According to GGA-PBEsol, a Na atom occupying a Zn lattice site in rhombohedral indium gallium zinc oxide (R3m, no. 160) (ordered model, q = -1) (remark: its small supercell probably lowers the symmetry) has a Na self-force constant along the softest principal axis of 6.0 eV/Å², a middle eigenvalue of the on-site force-constant matrix of Na of 6.2 eV/Å² and a largest eigenvalue of the on-site force-constant matrix of Na of 7.8 eV/Å².

According to GGA-PBEsol, a Na atom occupying a Ga lattice site in β-gallium oxide (C2/m, no. 12) (octahedral Ga site, -2 charge state) has a Na self-force constant along the softest principal axis of 5.4 eV/Å², a middle eigenvalue of the on-site force-constant matrix of Na of 8.7 eV/Å² and a largest eigenvalue of the on-site force-constant matrix of Na of 9.5 eV/Å².

According to GGA-PBEsol, a Na interstitial defect in 4H-silicon carbide (4H structure, net charge +1) (remark: from a small supercell, whose images affect the defect strongly) has a Na self-force constant along the softest principal axis of 15.8 eV/Å², a middle eigenvalue of the on-site force-constant matrix of Na of 22.9 eV/Å² and a largest eigenvalue of the on-site force-constant matrix of Na of 22.9 eV/Å².